DFT results

1. pseudowollastonite-type strontium metasilicate, biaxially strained by -1.6% in the (100) plane: r2SCAN strain energy 3.967 meV per atom, average in-plane normal stress (+ tensile, − compressive) -2.717 GPa
2. LiInTe2 (P-3m1), -1.5% uniaxial strain along [11-20]: r2SCAN (remark: without LO-TO splitting) highest phonon wavenumber at q = 0 (without LO–TO splitting) 236 cm^-1
3. AcLuSe3 (Cmcm): HSE06 cell length a 4.159 angstrom, b-axis length 13.29 angstrom, c-axis lattice parameter 10.13 angstrom, crystal density 7.575 g cm⁻³, nearest-neighbor distance averaged over all atoms 2.846 angstrom
4. ZrIrCuIn (F-43m): LDA+SOC ΔH_f -0.44 eV atom⁻¹